Simulation summary

r2SCAN gives cubic Ba2BiAlO6 in Fm-3m, no. 225 (at a temperature of 300 K) an upper cut-off frequency enclosing 50% of the integrated spectral thermal conductivity κ(ω) of 76 1/cm and an upper cut-off frequency enclosing 90% of the integrated spectral thermal conductivity κ(ω) of 261 1/cm.